formula; symmetry; method; bulk modulus B [GPa]
Ni5GaAl2; Cmmm; DFT (r2SCAN); 189